Computed values

crystal & space group & case & theory & result \\
\hline
Al$_{3}$Nb & I4/mmm & Au diffusion via vacancies, on the Al sublattice, in a pair with one Al vacancy & r²SCAN & Bader charge of Au in the lowest-energy configuration -2.38 e; m_Au, lowest-energy state 0 μB; ΔV$_{rel}$ (ground state) 0.7 Å^3; d$_{min}$(Au-Al) in the lowest-energy configuration 2.68 Å; d$_{min}$(Au-Nb) in the lowest-energy configuration 2.94 Å \\
MoP & P$\bar{6}$m2 & added Au atom, P-site kick-out, with the displaced P kept in the cell & r²SCAN & QTAIM atomic charge q(Au) -0.74 e; magnetic moment on the Au atom 0 μB; V$_{rel}$ 24.8 Å^3; nearest Au–P separation 2.34 Å; nearest Au–Mo separation 2.58 Å \\
NbC & Fm-3m & Au migration by the vacancy mechanism, on Nb's site, paired with a vacancy of Nb & r²SCAN & Bader charge of Au in the lowest-energy configuration -0.50 e; m_Au, lowest-energy state 0 μB; ΔV$_{rel}$ (ground state) 1.1 Å^3; d$_{min}$(Au-C) in the lowest-energy configuration 2.50 Å; d$_{min}$(Au-Nb) in the lowest-energy configuration 2.73 Å \\